| formula | system | method | remark | result |
|---|---|---|---|---|
| zinc-blende aluminium phosphide | Sn atom occupying a P lattice site, with the pure elements as reservoirs | r2SCAN with HSE06 band edges | not checked against measurements | formation energy ΔE_f with the Fermi level at the center of the bandgap 3.55 eV; defect charge state q (E_F at midgap) 0.00 e |
| a shorted capacitor of tetragonal (P4mm) PbTiO3 (001) between Pt(001) electrodes | 17 cation planes thick, ending in PbO, at -2% biaxial strain, fcc Pt strained to fit the film, abrupt single-domain model | LDA on r2SCAN+rVV10 geometries | not checked against measurements | out-of-plane E-field in the film (negative if depolarizing) -1.7 MV/cm |
| bare (0001) face of ruthenium | methoxo(methyl)bis(methylcyclopentadienyl)hafnium adsorbed on a full inhibitor layer of bis(dimethylamino)dimethylsilane (bound by SiMe2(NMe2)2 → SiC6H17N2* + ½ H2; 1.9 per nm²), 1.57 nm² cell, gas at 10 Pa | transition-state theory on optB88-vdW//r2SCAN+rVV10 | not checked against measurements; with estimated vibrations | log10 of the equilibrium fractional coverage by the intact molecule at 250 °C, ignoring reactions -6.0 |
| bulk InAs (F-43m) in which 3.7% of the indium sites are occupied by zinc (impurity density 6.6×10²⁰ cm⁻³) | periodic array of neutral dopants, at the undoped r2SCAN+rVV10 lattice, no spin-orbit coupling | LAK on r2SCAN geometries | not checked against measurements | free-hole count per dopant 1 |